Computed values

crystal, system, method, remark, result
amorphous In-Zn-O with In:Zn = 1:5, "O atom (bonded to 1 In and 3 Zn; 2.01 Å from the defect) at an O vacancy holding two H (charge +2; as one H on metal and a hydroxyl; the missing O was bonded to 1 In and 3 Zn; nearest metals Zn at 1.9 Å, Zn at 2.2 Å, In at 2.3 Å, Zn at 2.8 Å and Zn at 3.1 Å)", LAK on r2SCAN geometries, such values missed their lab check; a learned potential made the glass, ¹⁷O quadrupole coupling constant (C_Q) -2.31 MHz
amorphous phase of In-Ga-Zn-O with 5:1:6 cation stoichiometry, "O atom (bonded to 1 In, 1 Ga and 1 Zn; 3.61 Å from the defect) at interstitial H (charge -1; as a hydroxyl; nearest metals Zn at 2.1 Å, In at 2.4 Å, Zn at 2.5 Å, Zn at 2.6 Å and Zn at 2.9 Å)", DFT (r2SCAN), "such values missed their lab check; a learned potential made the glass; the structure isn't a minimum in HSE06; it may ionize in a larger cell; metals trap two of the electrons, and in HSE06 such forms are almost never as stable as charge +1; includes a lasting rearrangement of the glass", ¹⁷O quadrupole coupling constant (C_Q) 5.22 MHz; electric field gradient asymmetry parameter 0.20
amorphous InGaZnO4 (cooled at 3 K/ps), "O atom (bonded to 3 In and 1 Ga at 1.84 to 2.31 Å), defect-free, quenched sample 8", HSE06 on r2SCAN geometries, such values missed their lab check; a learned potential made the glass, ¹⁷O quadrupole coupling constant (C_Q) 2.42 MHz
amorphous In-Ga-Zn oxide (In:Ga:Zn = 4:2:3), "O atom (bonded to 3 In and 1 Ga at 1.88 to 2.24 Å), defect-free, quenched sample 5", DFT (r2SCAN), "such values missed their lab check; a learned potential made the glass; the sign means little, as η is near 1", ¹⁷O quadrupole coupling constant (C_Q) 0.87 MHz; electric field gradient asymmetry parameter 0.94
amorphous In-Ga-O with In:Ga = 1:1, "O atom (bonded to 1 In and 3 Ga; to 3 Ga without the defect; 3.34 Å from the defect) at an O vacancy holding one H (charge -1; as H on metal; the missing O was bonded to 1 In and 2 Ga; nearest metals In at 1.5 Å, Ga at 1.7 Å, Ga at 2.7 Å, Ga at 3.5 Å and In at 3.7 Å)", HSE06 on r2SCAN geometries, "such values missed their lab check; a learned potential made the glass; metals trap two of the electrons, and in HSE06 such forms are almost never as stable as charge +1", ¹⁷O quadrupole coupling constant (C_Q) 2.09 MHz
amorphous In-Ga-Zn oxide (In:Ga:Zn = 10:1:1), "O atom (bonded to 4 In at 2.18 to 2.36 Å), defect-free, quenched sample 2", DFT (r2SCAN), such values missed their lab check; a learned potential made the glass, ¹⁷O quadrupole coupling constant (C_Q) -2.40 MHz; electric field gradient asymmetry parameter 0.81
amorphous In-Ga-Zn oxide (In:Ga:Zn = 2:1:1), "O atom (bonded to 2 In, 1 Ga and 1 Zn at 1.94 to 2.35 Å), defect-free, quenched sample 5", LAK on r2SCAN geometries, such values missed their lab check; a learned potential made the glass, ¹⁷O quadrupole coupling constant (C_Q) -3.83 MHz
amorphous phase of In-Ga-Zn-O with 1:1:2 cation stoichiometry, "O atom (bonded to 1 In and 3 Zn at 1.96 to 2.23 Å), no defects, quench #1", LAK on r2SCAN geometries, such values missed their lab check; a learned potential made the glass, ¹⁷O quadrupole coupling constant (C_Q) -2.41 MHz
amorphous phase of In-Ga-Zn-O with 5:1:3 cation stoichiometry, "O atom (bonded to 3 In; 2.97 Å from the defect) at an O vacancy (charge 0; the missing O was bonded to 2 In and 2 Zn; nearest metals Zn at 1.7 Å, Zn at 1.8 Å, In at 2.4 Å, In at 2.7 Å and Zn at 2.7 Å)", HSE06 on r2SCAN geometries, such values missed their lab check; a learned potential made the glass, ¹⁷O quadrupole coupling constant (C_Q) 5.65 MHz
amorphous phase of In-Ga-Zn-O with 3:1:2 cation stoichiometry, "O atom (bonded to 2 In, 1 Ga and 1 Zn; 2.87 Å from the defect) at an O vacancy (charge +2; the missing O was bonded to 2 In and 2 Zn; nearest metals Zn at 1.9 Å, In at 2.2 Å, In at 2.3 Å, Zn at 2.5 Å and In at 3.6 Å)", HSE06 on r2SCAN geometries, such values missed their lab check; a learned potential made the glass, ¹⁷O quadrupole coupling constant (C_Q) -1.67 MHz
amorphous In-Zn oxide (In:Zn = 1:2), "O atom (bonded to 1 In and 3 Zn at 1.97 to 2.07 Å), defect-free, quenched sample 2", HSE06 on r2SCAN geometries, such values missed their lab check; a learned potential made the glass, ¹⁷O quadrupole coupling constant (C_Q) -1.35 MHz
amorphous phase of In-Ga-Zn-O with 1:3:2 cation stoichiometry, "O atom (bonded to 1 In and 2 Zn at 1.94 to 2.10 Å), no defects, quench #1", DFT (r2SCAN), such values missed their lab check; a learned potential made the glass, ¹⁷O quadrupole coupling constant (C_Q) 3.09 MHz; electric field gradient asymmetry parameter 0.62
amorphous In-Zn-O with In:Zn = 5:1, "O atom (bonded to 3 In and 1 Zn; to 3 In without the defect; 3.64 Å from the defect) at interstitial H (charge -1; as a hydroxyl; nearest metals In at 2.4 Å, In at 2.6 Å, In at 2.6 Å, In at 2.9 Å and In at 3.0 Å)", LAK on r2SCAN geometries, "such values missed their lab check; a learned potential made the glass; it may ionize in a larger cell; metals trap two of the electrons, and in HSE06 such forms are almost never as stable as charge +1; includes a lasting rearrangement of the glass", ¹⁷O quadrupole coupling constant (C_Q) 3.18 MHz
non-crystalline In2O3, "O atom (bonded to 3 In at 2.08 to 2.21 Å), no defects, quench #2", DFT (r2SCAN), such values missed their lab check; a learned potential made the glass, ¹⁷O quadrupole coupling constant (C_Q) 5.67 MHz; electric field gradient asymmetry parameter 0.45
amorphous phase of In-Ga-Zn-O with 1:4:1 cation stoichiometry, "O atom (bonded to 1 In and 2 Ga at 1.82 to 2.14 Å), no defects, quench #1", r2SCAN with semicore states, such values missed their lab check; a learned potential made the glass, ¹⁷O quadrupole coupling constant (C_Q) 5.60 MHz
amorphous phase of In-Ga-Zn-O with 2:1:2 cation stoichiometry, "O atom (bonded to 1 In and 3 Zn; 3.47 Å from the defect) at interstitial H (charge -1; as a hydroxyl; nearest metals Zn at 2.5 Å, In at 2.6 Å, Ga at 2.6 Å, Zn at 2.6 Å and Zn at 2.7 Å)", LAK on r2SCAN geometries, "such values missed their lab check; a learned potential made the glass; it may ionize in a larger cell; metals trap two of the electrons, and in HSE06 such forms are almost never as stable as charge +1", ¹⁷O quadrupole coupling constant (C_Q) -2.41 MHz
amorphous phase of In-Ga-Zn-O with 2:2:1 cation stoichiometry, "O atom (bonded to 2 Ga and 1 Zn; 2.77 Å from the defect) at interstitial H (charge -1; as H on metal; nearest metals Ga at 1.6 Å, In at 1.9 Å, Ga at 2.7 Å, Zn at 3.1 Å and Ga at 3.2 Å)", DFT (r2SCAN), such values missed their lab check; a learned potential made the glass; usually not the lowest form at this charge, ¹⁷O quadrupole coupling constant (C_Q) 5.42 MHz; electric field gradient asymmetry parameter 0.33
amorphous In-Ga-Zn oxide (In:Ga:Zn = 3:1:1), "O atom (bonded to 4 In; 3.10 Å from the defect) at an O vacancy (charge +2; the missing O was bonded to 2 In, 1 Ga and 1 Zn; nearest metals Zn at 2.1 Å, In at 2.5 Å, In at 2.5 Å, Ga at 2.7 Å and In at 3.5 Å)", LAK on r2SCAN geometries, such values missed their lab check; a learned potential made the glass; includes a lasting rearrangement of the glass, ¹⁷O quadrupole coupling constant (C_Q) 5.12 MHz
amorphous phase of In-Ga-Zn-O with 1:3:6 cation stoichiometry, "O atom (bonded to 1 In, 1 Ga and 2 Zn; 3.47 Å from the defect) at an O vacancy (charge 0; the missing O was bonded to 2 In, 1 Ga and 1 Zn; nearest metals Zn at 1.8 Å, In at 1.8 Å, Ga at 2.3 Å, In at 2.6 Å and Zn at 3.3 Å)", LAK on r2SCAN geometries, such values missed their lab check; a learned potential made the glass; it may ionize in a larger cell, ¹⁷O quadrupole coupling constant (C_Q) -2.21 MHz